Simulation summary

Task: estimate the DFT-PBEsol result for In_Al in AlGa₄Cu (space group I4/mcm) (site fraction 1/4).
Answer: near-Fermi-level density of states (DOS, window half-width ≈ 0.4 eV) 0.316 states/eV per atom

Task: estimate the DFT (r2SCAN) result for Sn substituting for Al in Sr3NiAl3Ge2 (space group P-62m) (5.56% Sn).
Answer: length of lattice vector a 7.230 Å, cell length c 4.519 Å, avg. dopant–NN distance (6 neighbors) 2.922 Å and ΔV/V (per-atom volumes) 0.604 %

Q: What does B3LYP give for Sb_Te (site 5 of 6) in Cd₂MgTe₃ (space group P3m1) (site fraction 1/18) (remark: doubtful)?
A: The total magnetic moment per cell is 0.000 μ_B and the maximum site-projected spin moment is 0.003 μ_B.

Q: What does DFT-PBEsol give for neutral Ge_Mo (site 2 of 3) in Mo₅Nb₆Ge (space group C2/m) (relative to the pure elements, supercell of 24 atoms)?
A: The E_form is -0.15 eV.